1. (001) facet of monoclinic-phase HfO₂, fluorinated to 7.6 bridging F per nm², surface Hf atom (bonded to 4 O and 2 F, and to F of the adsorbate; 1.0 Å below the adsorbate-free surface's top heavy atom) beside intact adsorbed BF3, coverage = 0.95/nm2: r²SCAN on r²SCAN+rVV10 geometries (remark: one of several forms of this termination; the surface is metastable, as it has a lower form) Bader effective charge of hafnium in the ground state 2.69 e, Hf Bader charge (core-hole state, incl. hole charge) 2.87 e